DFT results

Crystal  Space group  System  Theory  Remark  Result
gamma-Nb₄N₃  I4/mmm  nitrogen-site phosphorus (P(N)) (site 2 of 2), 1 out of 15  r2SCAN+SOC  -  density of states within about 0.4 eV of the Fermi level 0.415 states/eV per atom
SrHgSn  Cmc2₁  neutral interstitial carbon atom (Cᵢ), 24-atom simulation cell  hybrid DFT (HSE06)  doubtful: the cells may differ in a second way, such as a distortion that only some of them made, so their differences needn't come from the stated change  density of states within about 0.4 eV of the Fermi level 0.234 states/eV per atom
WSn₃S₅Se₃  Cm  neutral selenium vacancy (V(Se)) (site 2 of 3), 24-atom simulation cell  hybrid DFT (HSE06)  -  density of states within about 0.4 eV of the Fermi level 0.012 states/eV per atom
Ca₂Ag  Pnma  neutral calcium on the silver site (Ca(Ag)), 24-atom simulation cell  DFT (LDA)  -  density of states within about 0.4 eV of the Fermi level 0.898 states/eV per atom
Zr₆CN₂  P3̄1m  neutral zirconium vacancy (V(Zr)), 27-atom simulation cell  DFT (r2SCAN)  -  density of states within about 0.4 eV of the Fermi level 0.722 states/eV per atom
MgPd₁₄In  P4/mmm  neutral palladium vacancy (V(Pd)) (site 2 of 5), 32-atom simulation cell  GAM  -  density of states within about 0.4 eV of the Fermi level 1.133 states/eV per atom
La₂Pd₂PAsO₂  P4mm  arsenic-site silicon (Si(As)), 1 out of 4  vdW-DF2  -  density of states within about 0.4 eV of the Fermi level 0.391 states/eV per atom
ZrNiAl  P6̄2m  nickel-site gold (Au(Ni)) (6-fold site), dopant: Au, 11.1%  SCAN  -  density of states within about 0.4 eV of the Fermi level 0.509 states/eV per atom
Ca₃Mg₇Ag₄  C2/m  neutral magnesium self-interstitial (Mgᵢ), 42-atom simulation cell  optB88-vdW  -  density of states within about 0.4 eV of the Fermi level 0.535 states/eV per atom
RhPdNi2Ge2  P4mm  neutral Pd-on-Ge antisite (next to 4 Ni, 4 Pd and 1 Rh), 24-atom cell  DFT (PBEsol)  -  density of states within about 0.4 eV of the Fermi level 0.727 states/eV per atom
AgAl₆  R3̄m  neutral aluminum self-interstitial (Alᵢ), 28-atom simulation cell  hybrid DFT (HSE06)  -  density of states within about 0.4 eV of the Fermi level 0.286 states/eV per atom
Nb4InGaB2  P-6m2  -  optB88-vdW  -  density of states within about 0.4 eV of the Fermi level 0.345 states/eV per atom
Ba₂AgIn₇  P4̄m2  -  DFT (r2SCAN)  -  density of states within about 0.4 eV of the Fermi level 0.360 states/eV per atom
Mg₅PdIn  P4/mmm  indium-site silver (Ag(In)), 1 out of 4  DFT (PBEsol)  -  density of states within about 0.4 eV of the Fermi level 0.379 states/eV per atom
Ru₂CoCu₄Al  R3m  ruthenium-site manganese (Mn(Ru)) (next to 3 Al, 1 Co, 7 Cu and 3 Ru), 1 out of 8  DFT (r2SCAN)  -  density of states within about 0.4 eV of the Fermi level 0.498 states/eV per atom; spin polarisation near the Fermi level -8.17 %; net spin moment of the cell 16.21 μB; largest spin moment on one atom 3.679 μB
Ru3P2  P-3m1  neutral Ru-on-P antisite, 30-atom cell  TPSS  -  density of states within about 0.4 eV of the Fermi level 0.580 states/eV per atom
ScZr₂Zn₃  P4/mmm  neutral zinc vacancy (V(Zn)) (next to 4 Sc and 4 Zr), 24-atom simulation cell  mBEEF  -  density of states within about 0.4 eV of the Fermi level 0.797 states/eV per atom
Pt₃In₂  P6₃/mmc  indium-site hafnium (Hf(In)) (site 2 of 3), 1 out of 16  SG4  -  density of states within about 0.4 eV of the Fermi level 0.254 states/eV per atom
La₂Pd₃Ga₄Sn  P4̄m2  neutral lanthanum on the gallium site (La(Ga)) (site 3 of 3), 30-atom simulation cell  HSE03  -  density of states within about 0.4 eV of the Fermi level 0.442 states/eV per atom
Pd2Si  P31m  As substituting for Si (site 2 of 2), 1 in 9  DFT (r2SCAN)  -  density of states within about 0.4 eV of the Fermi level 0.192 states/eV per atom
Nb₂W₂S₅Se₃  Pm  sulfur-site arsenic (As(S)) (site 2 of 5), 1 out of 10  HSE12s  -  density of states within about 0.4 eV of the Fermi level 0.375 states/eV per atom
WRh₃  P6₃/mmc  rhodium-site iridium (Ir(Rh)), 1 out of 18  r2SCAN+SOC  doubtful: the average over energy may be far from the value at the Fermi level itself, and can even change the other way  density of states within about 0.4 eV of the Fermi level 0.683 states/eV per atom
Na3N  Pm-3m  neutral Na vacancy, 32-atom cell  r2SCAN+D3(BJ)  -  density of states within about 0.4 eV of the Fermi level 0.777 states/eV per atom
Ni₃In  Pm3̄m  -  OFR2  -  density of states within about 0.4 eV of the Fermi level 0.955 states/eV per atom; spin polarisation near the Fermi level -34.18 %; largest spin moment on one atom 0.280 μB
Y₅NiPb₃  P6₃/mcm  -  BLYP  -  density of states within about 0.4 eV of the Fermi level 0.768 states/eV per atom
BaFe₂Al₉  P6/mmm  -  DFT (PBEsol)  -  density of states within about 0.4 eV of the Fermi level 0.597 states/eV per atom
Ba₅SrZn₆Ga₂  P1  two solute atoms far from each other  HISS  -  density of states within about 0.4 eV of the Fermi level 0.672 states/eV per atom
IrPdZnSn  I-4m2  -  DFT (PBEsol)  -  density of states within about 0.4 eV of the Fermi level 0.355 states/eV per atom
Rh4Ge3Si  Pm  As substituting for Ge (site 3 of 3), 1 in 12  HISS  -  density of states within about 0.4 eV of the Fermi level 0.299 states/eV per atom
Rh₄CuAl₅  P4/mmm  -  r2SCAN+rVV10  -  density of states within about 0.4 eV of the Fermi level 0.239 states/eV per atom
Pt₂Pd₃  I4/mmm  neutral palladium vacancy (V(Pd)) (next to 4 Pd and 8 Pt), 25-atom simulation cell  DFT (r2SCAN)  -  density of states within about 0.4 eV of the Fermi level 1.492 states/eV per atom
YSc₂Al  P4mm  aluminum-site lead (Pb(Al)), 1 out of 8  HSE03  -  density of states within about 0.4 eV of the Fermi level 1.012 states/eV per atom